Computed values

tetragonal Ti-Nb-Mo compound Ti₂Nb₅Mo (space group I4/mmm), Nb-site Ta (TaNb) (8-fold site), with 20% tantalum
functional: DFT-r2SCAN
lattice constant a: 4.608 Å
lattice constant c: 13.15 Å
mean distance from the doped site to its 8 nearest neighbours: 2.797 Å
change in volume per atom: 0.156 %

monoclinic Ge₅Si₂ (space group Cm), neutral vacancy on the Si sublattice (VSi) (site 1 of 4), Ge-rich environment, 42 atoms per supercell
functional: DFT (LDA)
remark: doubtful: it includes the strain energy of another functional's geometry
formation energy: 2.87 eV

CsReCl6, (11-20) film, about 14 Å thick (on the ordered crystal's own axes)
functional: DFT-HSE06
remark: doubtful
electron affinity: 6.23 eV

trigonal Rh-Ni compound Rh₂Ni(101̄0) slab (space group P3̄m1), 9.1 Å thick layer
functional: DFT-PBEsol
work function: 4.97 eV

tetragonal Ag-Al compound Ag₈Al (space group I4/mmm)
functional: EAM (force field)
volume: 17.0 Å³/atom

Cu4ZnCdSn2S8 (space group C2)
functional: DFT-PBEsol
energy of mixing from Cu2ZnSnS4 and Cu2CdSnS4 in the I-4 structure: 3.834 meV/atom

monoclinic tin mercury selenide Sn₅HgSe₆ (space group C2/m)
functional: DFT-PBEsol
formation energy: -0.38 eV/atom

monoclinic lanthanum platinum germanide La₃Pt₄Ge₂(010) slab (space group C2/m), 8.6 Å thick layer
functional: vdW-DF2
remark: doubtful: it includes the strain energy of another functional's geometry
surface energy: 0.88 J/m2

triclinic La₆Ge₂AsTe₃ (space group P1̄), neutral vacancy on the La sublattice (VLa) (next to 2 As, 1 Ge and 3 Te), simulation box of 36 atoms
functional: r2SCAN+D3(BJ)
remark: doubtful: the average over energy may be far from the value at the Fermi level itself, and can even change the other way
density of states within about 0.4 eV of the Fermi level: 0.276 states/eV per atom

B1 SrO, Sr-site Ag (AgSr), substituted fraction x = 1/16
functional: DFT-r2SCAN
remark: doubtful
net spin moment of the cell: 0.999 μB
largest spin moment on one atom: 0.224 μB

orthorhombic yttrium indium sulfide Y₃InS (space group Cmcm)
functional: DFT-r2SCAN
lattice constant a: 3.951 Å
lattice constant b: 12.98 Å
lattice constant c: 10.31 Å
density: 5.193 g/cm³
mean distance to the nearest neighbour: 2.795 Å
shortest distance between two atoms: 2.675 Å

tetragonal zirconium manganese germanide ZrMnGe₂(100) slab (space group P4/nmm), 11.2 Å thick layer
functional: DFT-r2SCAN
mean distance to the nearest neighbour: 2.615 Å
distance between the film's outermost nuclei: 9.832 Å
shortest distance between two atoms: 2.487 Å

orthorhombic Ti-Cu-Al compound TiCu₄Al (space group Cmmm)
functional: OFR2
density of states within about 0.4 eV of the Fermi level: 0.311 states/eV per atom

monoclinic Sc₆AsP₂Sb₃ (space group C2/m)
functional: HSEsol+SOC
volume: 21.5 Å³/atom

monoclinic ordered Mg₀.₇₅Zn₀.₂₅O(010) slab (space group Cm), 6.6 Å thick layer
functional: HISS
theoretical smallest direct gap: 4.949 eV

triclinic CuZn₂P₂O₈ (space group P1̄)
functional: DD-RSH-CAM
theoretical gap between filled and empty levels: 7.377 eV
largest spin moment on one atom: 0.893 μB

tetragonal ordered PtS₀.₅Se₀.₅ (space group P4̄m2), S-site Cl (ClS), substituted fraction x = 1/8
functional: DFT-r2SCAN
substitution energy: 1.42 eV

monoclinic In₃PAs₂ (space group P2₁), neutral vacancy on the As sublattice (VAs) (site 2 of 2), simulation box of 24 atoms
functional: DFT (LDA)
remark: doubtful: the moment doesn't fit the electron count, so bands are partly filled on this k-mesh
net spin moment of the cell: 0.552 μB
largest spin moment on one atom: 0.140 μB

rhombohedral ordered Rb₂Se₀.₅Te₀.₅ (space group R3̄m)
functional: DFT-r2SCAN
theoretical widest gap near the Fermi level: 2.163 eV
theoretical gap between filled and empty levels: 2.163 eV

inverse Heusler Mn₂FeAl(110) slab, 8.0 Å thick layer
functional: MACE-MPA-0 (machine-learned potential)
surface energy: 2.05 J/m2

orthorhombic ordered Cd₀.₈Zn₀.₂S(010) slab (space group Imm2), 10.2 Å thick layer
functional: DFT-PBEsol
surface energy: 0.44 J/m2

triclinic lanthanum titanium oxide LaTiO₃ (space group P1̄), neutral La self-interstitial (Laᵢ), simulation box of 30 atoms
functional: DFT-r2SCAN
density of states within about 0.4 eV of the Fermi level: 0.336 states/eV per atom

monoclinic Pd-Pt-Al compound PdPt₉Al₆ (space group Cm), pair in the close arrangement
functional: MACE-MPA-0 (machine-learned potential)
interaction energy of the pair (negative for attraction): 0.003 eV

tetragonal Ni-Cu compound Ni₃Cu(110) slab (space group P4/mmm), 8.7 Å thick layer
functional: r2SCAN+rVV10
surface energy: 2.72 J/m2